Computed values

Ba2HfSe4 (I4/mmm, #139) | r2SCAN | formation energy per atom -2.04 eV per atom